crystal & space group & case & theory & remark & result \\
\hline
Zr2Ir & I4/mcm & - & GGA-PBEsol & without LO-TO splitting & highest phonon wavenumber at q = 0 (without LO–TO splitting) 209 1/cm \\
BaCdO$_2$ & Pnma & - & r²SCAN & - & formation energy -2.1 eV/atom \\
TiSnS$_2$Te$_2$ & P3m1 & - & rVV10 & - & atomic volume 27 Å³ per atom \\
LaAg$_2$Sn$_2$ & I4/mmm & - & SevenNet-l3i5 (machine-learned potential) & - & formation energy -0.5 eV/atom \\
HfMnAu$_4$ & C2/m & - & PET-OMat-S (machine-learned potential) & - & lowest zone-center optical phonon frequency (negative if imaginary) 63.92 1/cm \\
GaAlB$_2$N$_4$ & Cm & - & r²SCAN & - & mean radius of the first coordination shell around the nitrogen site 1.630 Å \\
Zr$_3$Nb$_3$SiAs$_2$ & P$\bar{6}$2m & - & r²SCAN & - & formation energy -0.9 eV/atom \\
Sc$_4$PSe$_3$ & Pm$\bar{3}$m & -1% biaxial strain in the (111) plane & HSE & doubtful & DOS within ~0.2 eV of E$_F$ 0.458 states/eV per atom \\
BaMg$_3$La$_2$ & P4/mmm & -1.5% uniaxial strain along [110] & GGA-PBEsol & - & atomic volume 32 Å³ per atom \\
Mg$_3$La & Pm$\bar{3}$m & - & rMS-RPBEl & - & DOS within ~0.2 eV of E$_F$ 1.183 states/eV per atom; average v$_F$ 3.315 10⁵ m/s \\
Sr$_2$Ru$_4$Ge$_2$AsP & Amm2 & - & SCAN+rVV10 & - & computed energy band gap 0.0 eV \\
L21 ScCu$_2$In & - & - & r2SCAN+SOC & - & DOS within ~0.2 eV of E$_F$ 0.341 states/eV per atom \\
PdAuIn$_2$ & P4/mmm & on the lattice of PdNiIn2 & HSE & - & computed energy band gap 0.0 eV \\
Sr2FeAgO6 & R-3 & - & WC & - & DOS within ~0.2 eV of E$_F$ 0.460 states/eV per atom; spin polarization near E$_F$ -16.21 %; maximum site-projected spin moment 2.494 μB \\
Pb3MgS4 & R-3m & - & GGA-PBEsol & - & bulk modulus B$_0$ 64 GPa \\
CsRbLi$_2$Se$_2$ & P4mm & - & HSE & - & atomic volume 28 Å³ per atom \\